Calculated properties

With DFT-r2SCAN, we obtain for Ga-site Mn adjacent to Ga-site Li in α-gallium(III) nitride (charge -2, Cs symmetry, local vibrational mode: the 5th highest of 8, mainly a stretch of N-Li, in a phonon gap) a KE(defect Li)/KE(mode) of 0.51, a fractional contribution to the kinetic energy of the mode from one nitrogen atom located 2.13 Å from the defect lithium of 0.36 and an angle of the mode eigenvector to the crystallographic c axis at the defect's lithium atom of 71 degrees.

With DFT-r2SCAN, we obtain for Si-site Mg in 4H-silicon carbide (4H polytype, charge -1, nearly C3v symmetry, local vibrational mode: the 2nd highest of 4, mostly of atoms other than the defect's Mg, in a phonon gap) a fraction of the mode's kinetic energy on a C atom 2.07 Å from the defect's Mg atom of 0.56, a KE(defect Mg)/KE(mode) of 0.06 and a fraction of the mode's kinetic energy on a C atom 2.09 Å from the defect's Mg atom of 0.02.